Crystal	System	Functional	Remark	Log10 of the reaction probability per collision from the gas (300 °C)
elementary step RuCl2(CO)3* → RuCl(CO)3* + Cl* on Al-covered Ru(0001) with 13.8 preadsorbed Al atoms per nm²	simulation cell of 1.02 nm² in the surface plane	harmonic transition-state theory on optB88-vdW//rev-vdW-DF2	the same calculation in rev-vdW-DF2 missed its lab check on clean surfaces' barriers; may be too fast, as any rise to the separated fragments isn't counted	0.0